formula; system; theory; remark; Ba 3d XPS chemical shift vs. Ba on the Hf site (q = -2) [eV]
monoclinic hafnium oxide; Hf-site Sn paired with Hf-site Ba, charge -2, atom: Ba with 7 O at 2.39 to 2.65 Å, part of the defect; HSE06 ΔSCF on r2SCAN geometries; such values missed their lab check, which had only other elements; 0.15